First-principles data

formula, symmetry, theory, remark, energy relative to the composition-weighted average of FeRh3Al2 and FeAu3Al2 in their P4/mmm forms [meV per atom]
Fe2Rh3Au3Al4, "I4/mmm, tetragonal", r2SCAN meta-GGA, doubtful: it includes the strain energy of another functional's geometry, 46.16